Compound & Symmetry & Case & Method & Remark & Result \\
\hline
Ti$_2$NiCu & P2$_1$/m & uniaxially strained by +1.5% along [001], zero transverse strain & LDA & - & DOS within ~0.2 eV of E$_F$ 0.675 states/eV per atom; total energy per atom referenced to zero strain 2.426 meV atom⁻¹; uniaxial stress σ (positive in tension) 3.874 GPa \\
MnSe & P6$_3$/mmc & - & r2SCAN & not the ground state; doubtful & DOS within ~0.2 eV of E$_F$ 0.477 states/eV per atom; mean Fermi speed 4.811 10⁵ m/s \\